the reaction Mo(C2H5)Cp2Cl* → Mo(C2H4)Cp2Cl* + H* on Mo(110) was studied in harmonic transition-state theory on optB88-vdW//rev-vdW-DF2 (remark: the same calculation in rev-vdW-DF2 missed its lab check on barriers; the barrier may be far too high, as the path may not begin at the reactant's lowest pose; only an estimate, as no saddle converged), where its 200 °C forward rate constant, log10(k/s⁻¹) equals 8.7, its 300 °C forward rate constant, log10(k/s⁻¹) equals 9.4 and its 400 °C forward rate constant, log10(k/s⁻¹) equals 10.0.

Within harmonic transition-state theory on RPBE//rev-vdW-DF2, the reaction Ru(PF3)* → Ru* + PF3* on Ru(0001) (remark: a bond is so stretched that an adsorbate may be little more than its pieces; a ligand is bound by another atom than usual) is found to have a 200 °C forward rate constant, log10(k/s⁻¹) of 7.9, a 300 °C forward rate constant, log10(k/s⁻¹) of 8.7 and a 400 °C forward rate constant, log10(k/s⁻¹) of 9.3.

Within harmonic transition-state theory on optB88-vdW//rev-vdW-DF2, H abstraction from adsorbed 1,3-CHD by the Ir(211) surface to form cyclo[CH2CHCHCHCHCH]* and H* (chd: 1,3-cyclohexadiene) (remark: the same calculation in rev-vdW-DF2 missed its lab check on barriers) is found to have a 200 °C forward rate constant, log10(k/s⁻¹) of 7.4, a 300 °C forward rate constant, log10(k/s⁻¹) of 8.3, a 400 °C forward rate constant, log10(k/s⁻¹) of 9.0, a 300 °C reverse rate constant per site at unit coverages, log10(k/s⁻¹) of 4.1 and a log10 of the reactive sticking probability at 300 °C of 0.0.

Within harmonic transition-state theory on rev-vdW-DF2, the reaction Rh(CH2CHCHCH2)(Cp)* + O* → Rh(cyclo[CCHCHCHCH])(CH2CHCHCH2)* + OH* on Rh(111) (remark: this method missed its lab check on barriers) is found to have a log10(kf/s⁻¹) at 200 °C, per site at unit coverages of 0.7, a log10(kf/s⁻¹) at 300 °C, per site at unit coverages of 2.8, a log10(kf/s⁻¹) at 400 °C, per site at unit coverages of 4.3 and a 300 °C reverse rate constant per site at unit coverages, log10(k/s⁻¹) of -2.2.